Simulation summary

Task: estimate the r²SCAN result for Sn3Sr9N2 (P-3m1, trigonal).
Answer: shear modulus 24 GPa and Young's modulus 59 GPa

Q: What does r²SCAN give for Sm3InC (Pm-3m)?
A: The shear modulus is 56 GPa and the Young's modulus is 135 GPa.